Computed values

1. Zn₅SSe₃Te (11-20) [R3m], film thickness 4.0 Å: r2SCAN surface energy 0.3 J/m²